{"compound": "bare TiN(100)", "system": "surface Ti atom (bonded to 5 N, and to C of the adsorbate; 0.1 Å above the adsorbate-free surface's top heavy atom) beside intact adsorbed W(CO)6, coverage 0.86 per nm²", "method": "r2SCAN+rVV10", "minimum bond distance r_min(Ti–N) [Å]": 2.15, "maximum Ti–N bond length [Å]": 2.21, "d(Ti–C_ads) [Å]": 2.13}
{"compound": "clean (110) surface of molybdenum", "system": "Ti atom (bonded to 4 N, and to Mo of the surface) of intact adsorbed Ti(NMe2)4, adsorbed at a surface density of 0.89 × 10¹⁴ per cm²", "method": "r2SCAN+rVV10", "minimum bond distance r_min(Ti–N) [Å]": 1.96, "maximum Ti–N bond length [Å]": 2.12, "adsorbate–substrate bond distance d(Ti–Mo) [Å]": 2.85, "height above the topmost non-hydrogen atom of the adsorbate-free surface [Å]": 2.6}